{"formula": "hexagonal Ru", "sg": "P63/mmc", "case": "interstitial C atom at a coherent twin interface on the (10-12) plane", "xc": "RPBE on r2SCAN geometries", "remark": "not checked against measurements", "minimum segregation energy over the fault sites (E_seg < 0 when bound) [eV]": -0.740}